Computed values

## rhombohedral Au6Ba2Cu32La18Rb in R-3m, #166
r²SCAN results
WF of the most easily formed facet in its most stable termination: 1.94 eV

## orthorhombic lanthanum silicide LaSi in Cmcm, #63, (010) slab
PBEsol results
WF: 2.26 eV

## orthorhombic iron gallium boride FeGaB in Cmcm, #63
r²SCAN results
shear elastic modulus: 71 GPa
Young's modulus: 184 GPa

## NaCa14Ru(O2)16 in I4/mmm
r²SCAN results
formation energy: -1.84 eV atom⁻¹

## chalcopyrite CuGaTe2
HSEsol results
calculated band-gap energy: 1.40 eV
expt.: band gap 1.24 eV (chalcopyrite, direct)

## tetragonal AlGeLaO6Sr in P4/nmm, #129
r²SCAN results
bulk modulus: 200 GPa

## monoclinic As16In14MnNaZn in C2, #5
r²SCAN results
formation energy: -0.36 eV atom⁻¹

## Sc5SiS4 in I4/m
r²SCAN results
bulk modulus: 98 GPa